## HCOOH adsorbed on the (211) face of rhodium with an existing adlayer of 1.7 EtCp/nm², lateral cell area: 1.78 nm²
optB88-vdW//rev-vdW-DF2 results
remark: the same calculation in rev-vdW-DF2 missed its lab check on clean surfaces
adsorption energy (negative if bound): -1.05 eV

## Co(acac)2 adsorbed on Si-terminated CoSi2(111) precovered with 2.7 acac per nm², 1.49 nm² cell, acac: acetylacetonate
optB88-vdW//rev-vdW-DF2 results
remark: the same calculation in rev-vdW-DF2 missed its lab check on clean surfaces; an adsorbed state may be short-lived; the search may have missed a lower arrangement of the layer
adsorption energy (negative if bound): -1.24 eV

## Hf(NMe2)4 adsorbed on diamond(111), with one H on each top C atom, undissociated, 1.14 molecules/nm²
ωB97M-V//r²SCAN+rVV10 results
remark: not checked against measurements
adsorption energy (negative if bound): -0.90 eV

## SiMe2Cl2 adsorbed on bare monoclinic ZrO2(-111), coverage 0.75 per nm², intact
HSE06-D3//r²SCAN+rVV10 results
remark: not checked against measurements; at best metastable, as a reacted form is lower in r2SCAN+rVV10
adsorption energy (negative if bound): -1.03 eV

## Al(CH3)3 adsorbed on Mo(321) precovered with 5.4 Al per nm², 1.11 nm² cell
optB88-vdW//rev-vdW-DF2 results
remark: the same calculation in rev-vdW-DF2 missed its lab check on clean surfaces; an adsorbed state may be short-lived; it may split as it lands
adsorption energy (negative if bound): -1.52 eV
change in adsorption energy from the clean surface (positive if weaker): 0.85 eV

## adsorbed Zn(C2H5)2 on Ru(0001) with preadsorbed O at 9.8 atoms/nm², lateral cell area: 1.02 nm²
r²SCAN+rVV10//rev-vdW-DF2 results
remark: the same calculation in rev-vdW-DF2 missed its lab check on clean surfaces; it may split as it lands
adsorption energy (negative if bound): -1.54 eV

## Ir(acac)(CO)2 adsorbed on Ir(211) precovered with 6.6 CH3 per nm², 1.82 nm² cell, acac: acetylacetonate
r²SCAN+rVV10//rev-vdW-DF2 results
remark: the same calculation in rev-vdW-DF2 missed its lab check on clean surfaces
adsorption energy (negative if bound): -2.19 eV
change in adsorption energy from the clean surface (positive if weaker): 2.91 eV

## MoCl5 on the clean rutile SnO2(110) surface, undissociated, 0.78 molecules/nm²
rev-vdW-DF2//r²SCAN+rVV10 results
remark: not checked against measurements; the gap nearly closes, so it's sensitive to the cell and method; depends on the slab's thickness; at best metastable, as a reacted form is lower in r2SCAN+rVV10
adsorption energy (negative if bound): -1.88 eV

## Zr(NMe2)4 adsorbed on 4H-SiC(0001), with one H on each top Si atom, undissociated, 1.02 molecules/nm²
rev-vdW-DF2//r²SCAN+rVV10 results
remark: not checked against measurements
adsorption energy (negative if bound): -0.60 eV

## CO2 adspecies on the Al termination of Ni2Al3(10-11)
rev-vdW-DF2 results
remark: this method missed its lab check
adsorption energy (negative if bound): -1.88 eV
formation energy (against H2O(g), CH4(g) and H2(g)): 0.10 eV